Simulation summary

Formula, Symmetry, Functional, Result
Ba₃RhAu₂, Pnma, r2SCAN, Rh-site V_zz 6.62 ×10²¹ V/m²; EFG asymmetry parameter η at the Rh site 0.42
Y6Mg2ON, Fm-3m, r2SCAN, Y-site V_zz -6.83 ×10²¹ V/m²; EFG asymmetry parameter η at the Y site 0.00; Mg-site V_zz 0.00 ×10²¹ V/m²; O-site V_zz 0.00 ×10²¹ V/m²; N-site V_zz 0.00 ×10²¹ V/m²